Compound	Symmetry	System	expt.	Theory	Remark	Result
ordered Ta₀.₁₂₅Nb₀.₈₇₅ (100)	No. 139	film thickness 4.6 Å	-	r2SCAN+SOC	doubtful: it includes the strain energy of another functional's geometry	surface energy γ 2.29 J/m2
Cs₂PaF₇ (001)	No. 15	film thickness 10.4 Å	-	HISS	-	E_vac − E_CBM 2.77 eV
CaYAgS3	P21/m	(100) surface, 7.3 Å film	-	DFT-HSE06	-	surface energy γ 0.87 J/m2
Al₂Si₂SO₅	No. 8	-	-	BEEF-vdW	-	mean atomic volume 12.1 Å3/atom
Ba₂HgO₂Br₂ (010)	No. 12	film thickness 4.2 Å	-	mBEEF	-	ionization potential 6.42 eV
B4PAs2Sb	Cm	(010) surface, 3.4 Å film	-	PBEsol+D3(BJ)	-	E_vac − E_CBM 4.26 eV
Ta₅Nb₂MoC₈	No. 12	neutral Nb on the Ta site (site 2 of 4), 32-atom host supercell	-	DFT-r2SCAN	-	mean density of states in a window of roughly ±0.4 eV centred on EF 0.310 states/eV per atom
C15 TiCr₂	-	Ca substitutional on Ti, 1 in every 8 substituted	-	r2SCAN+rVV10	-	mean density of states in a window of roughly ±0.4 eV centred on EF 0.862 states/eV per atom
ordered Hf₀.₂Ti₀.₈C	No. 12	neutral C vacancy defect (next to 2 Hf and 4 Ti), 30-atom host supercell	-	DFT-r2SCAN	-	mean density of states in a window of roughly ±0.4 eV centred on EF 0.178 states/eV per atom
PtPdNi₂Si₂	No. 99	Co substitutional on Ni, 1 in every 8 substituted	-	r2SCAN+rVV10	-	mean density of states in a window of roughly ±0.4 eV centred on EF 0.186 states/eV per atom
SrAuZnSi₂	No. 119	-	-	DFT-PBEsol	-	formation energy from the elements -0.49 eV per atom
Sr₄PBr₅	No. 12	-	-	DFT-HSE06	-	lattice parameter a 19.34 Å; cell length b 4.498 Å; c-axis lattice parameter 8.751 Å; mass density 3.548 g cm⁻³; nearest-neighbor distance averaged over all atoms 3.069 Å; conventional-cell β 106.2 °
Nb₄Mo₅	No. 164	-	-	DFT-r2SCAN	-	lattice parameter a 4.530 Å; c-axis lattice parameter 8.393 Å
TiO2	C2/c	-	TiO2 (anatase, I41/amd): electron mass 1 m_e (single crystal)	DFT-r2SCAN	-	CBM effective mass 1.49 mₑ
SnO₂	No. 62	neutral Sn vacancy defect (site 2 of 2), 48-atom host supercell	undoped SnO2 (P42/mnm): band gap 3.47 eV (298 K)	HSEsol	doubtful	calculated largest spacing between adjacent energy levels near the Fermi level 1.198 eV
YPtCuGa₂	No. 129	Pd substitutional on Pt, 1 in every 6 substituted	-	DFT-r2SCAN	-	lattice parameter a 4.152 Å; c-axis lattice parameter 10.28 Å; average distance from the dopant site to its 5 nearest neighbors 2.552 Å; ΔV/V (per-atom volumes) -0.271 %